Calculated properties

An O atom (bonded to 2 Ga and 1 Zn at 1.83 to 1.99 Å) in amorphous InGaZnO4 of low density (4.75 g/cm³) (defect-free, quenched sample 3) was studied in HSE06 on r2SCAN geometries (remark: such values missed their lab check; a learned potential made the glass), where its nuclear quadrupole coupling constant C_Q of ¹⁷O equals 5.41 MHz.